Simulation summary

NH₂ adsorbed on the nitrogen-terminated (101̄1) face of epsilon-phase TaN / rev-vdW-DF2 / d_min(N–Ta), adsorbate N to surface Ta 2.16 Å / longest intra-adsorbate N-H bond length 1.03 Å